{"formula": "Ni3Pd", "sg": "Pm-3m", "case": "keeping the Ni3Fe lattice", "xc": "HSE06", "remark": "without LO-TO splitting", "top zone-centre optical mode [cm^-1]": 314}
{"formula": "V3GaO8", "sg": "Cm", "case": "[010] axis strained uniaxially by -1.2%", "xc": "LDA", "maximum local spin moment [μB]": 0.976}